First-principles data

Y2PtAg (P2_1/m, no. 11) was studied in r2SCAN, where its shear modulus μ equals 25.8 GPa, its Young's modulus (Y) equals 70.5 GPa, its Poisson's coefficient ν equals 0.37, its D_calc equals 8.59 g/cc, its bulk modulus B equals 86.8 GPa and its elastic anisotropy (universal index) equals 0.50.